Relaxed structures from a DFT study of the aqueous cleavage of the Si-N bond of Si(OH)3-NHSiH3 (a cluster model of silicon nitride) by H3PO4; no further explicit waters

They can include metastable forms and fragments. Learned potentials proposed many of the starting structures.

The reactants' complex (10 H, 1 N, 7 O, 1 P and 2 Si atoms, singlet), relaxed in B3LYP-D4 in a continuum of water:
21
pbc="F F F"
O 0.495 1.773 -0.514
Si 1.435 0.481 -0.716
O 1.101 -0.488 -1.965
O 3.003 0.845 -0.828
N 1.177 -0.514 0.799
Si 1.216 0.344 2.422
O -3.76 -0.706 -0.471
P -2.192 -0.403 -0.523
O -1.708 -0.875 -2
O -2.047 1.085 -0.404
O -1.418 -1.28 0.413
H -0.501 1.629 -0.46
H 1.826 -1.314 0.804
H 3.416 1.509 -0.254
H 0.204 -0.94 0.699
H 1.39 -0.713 3.435
H 2.359 1.276 2.374
H -0.078 1.038 2.534
H -3.99 -1.652 -0.48
H -2.095 -0.36 -2.729
H 0.165 -0.735 -2.136

The products' complex (10 H, 1 N, 7 O, 1 P and 2 Si atoms, singlet), relaxed in B3LYP-D4 in a continuum of water:
21
pbc="F F F"
O -0.413 -2.396 1.874
Si -0.999 -1.04 1.187
O -2.623 -1.028 1.199
O -0.508 0.35 1.898
N 1.11 1.867 0.057
Si -0.116 2.777 -0.946
O 0.419 -2.052 -2.439
P 0.953 -1.528 -1.022
O 1.441 -2.658 -0.168
O 1.86 -0.374 -1.321
O -0.384 -0.932 -0.334
H 0.354 -2.757 1.368
H -3.11 -1.833 0.967
H -0.818 0.598 2.782
H 0.675 1.47 0.914
H 0.608 3.228 -2.148
H -1.181 1.806 -1.246
H -0.583 3.897 -0.108
H -0.091 -2.879 -2.39
H 1.905 2.449 0.353
H 1.5 1.036 -0.477

An intermediate (10 H, 1 N, 7 O, 1 P and 2 Si atoms, singlet), relaxed in B3LYP-D4 in a continuum of water:
21
pbc="F F F"
O 0.242 -1.061 0.971
Si -0.096 0.3 0.081
O -0.115 1.806 0.774
O -0.603 0.13 -1.503
N -1.947 0.1 0.761
Si -2.118 -0.172 2.547
O 2.556 -1.506 -1.479
P 2.46 0.079 -1.665
O 3.78 0.73 -1.784
O 1.591 0.329 -2.971
O 1.6 0.503 -0.461
H 1.166 -1.352 0.958
H 0.705 2.31 0.668
H -1.535 -0.003 -1.724
H -2.397 -0.687 0.275
H -2.107 -1.63 2.766
H -1.017 0.511 3.246
H -3.422 0.406 2.942
H 3.117 -1.958 -2.133
H -2.485 0.927 0.476
H 0.628 0.237 -2.744
